DFT-PBEsol gives tetragonal Sc3Pd2Zn (space group #123) a VRH shear modulus G of 45.05 GPa, an E_Hill of 118.5 GPa, a C11 of 156.2 GPa, a C12 of 94.26 GPa, a C13 of 76.34 GPa and a C33 of 156.0 GPa. DFT-PBEsol gives Cu2HgSiSe4 (space group I-42m) (-1.5% biaxial strain in the (001) plane) a lowest Γ-point phonon frequency excluding acoustic modes (imaginary reported as negative) of 34.57 cm^-1.